Simulation summary

Pd3Zr [Pm-3m] by DFT (r2SCAN) -> crystallographic density D_x 10.66 g/cm3, energy relative to the most stable decomposition products 27 meV per atom, E_coh 5.32 eV atom⁻¹, Fermi-level density of states 0.25 per eV per atom
rubidium germanium trichloride [R3m] by DFT-PBEsol -> crystallographic density D_x 3.07 g/cm3
MoRh2O6 [P42/mnm], treated as non-magnetic by r²SCAN+U -> crystallographic density D_x 6.85 g/cm3, Fermi-level density of states 0.114 per eV per atom
tetragonal zircon bismuth vanadium tetraoxide [I41/amd] by DFT (r2SCAN) -> crystallographic density D_x 6.26 g/cm3, energy relative to the most stable decomposition products -61 meV per atom, E_coh 5.17 eV atom⁻¹ [measured: density = 6.25 g/cm³ (dreyerite, X-ray)]
Fe4BaAs12 [Im-3] by DFT (r2SCAN) -> crystallographic density D_x 7.11 g/cm3, energy relative to the most stable decomposition products 32 meV per atom, E_coh 3.49 eV atom⁻¹, Fermi-level density of states 0.31 per eV per atom
cesium magnesium triiodide [P63/mmc] by r²SCAN+rVV10 -> crystallographic density D_x 4.46 g/cm3, energy relative to the most stable decomposition products -17 meV per atom, E_coh 2.87 eV atom⁻¹
Al3MgTe4I [R3m] by r²SCAN+rVV10 -> crystallographic density D_x 4.33 g/cm3, energy relative to the most stable decomposition products 17 meV per atom, E_coh 3.37 eV atom⁻¹
tungsten(VI) iodide [R-3] by r²SCAN+rVV10 -> crystallographic density D_x 6.18 g/cm3, E_coh 2.54 eV atom⁻¹
ZrTeSe [P3m1] by optB86b-vdW -> crystallographic density D_x 5.98 g/cm3, energy relative to the most stable decomposition products 2 meV per atom, Fermi-level density of states 0.22 per eV per atom
Be6Li6K8GeF30 [P3] by r²SCAN+rVV10 -> crystallographic density D_x 2.52 g/cm3, energy relative to the most stable decomposition products 28 meV per atom, E_coh 4.67 eV atom⁻¹
BeTiSi [P63/mmc] by DFT (r2SCAN) -> crystallographic density D_x 3.73 g/cm3, energy relative to the most stable decomposition products 40 meV per atom, E_coh 4.93 eV atom⁻¹, Fermi-level density of states 0.22 per eV per atom
NiAs-type lanthanum monoiodide by r²SCAN+rVV10 -> crystallographic density D_x 6.73 g/cm3, E_coh 4.13 eV atom⁻¹
PbRh3CsS2 [R-3m] by DFT (r2SCAN) -> crystallographic density D_x 6.36 g/cm3, energy relative to the most stable decomposition products 140 meV per atom, E_coh 4.13 eV atom⁻¹, Fermi-level density of states 0.59 per eV per atom
Zr2B [P-3m1] by DFT-PBEsol -> crystallographic density D_x 6.51 g/cm3, Fermi-level density of states 0.82 per eV per atom
Cd3Yb [P63/mmc] by BEEF-vdW -> crystallographic density D_x 8.25 g/cm3, Fermi-level density of states 0.61 per eV per atom
CdCuSbSe4 [I-4] by r²SCAN+rVV10 -> crystallographic density D_x 5.63 g/cm3, energy relative to the most stable decomposition products 69 meV per atom, E_coh 3.02 eV atom⁻¹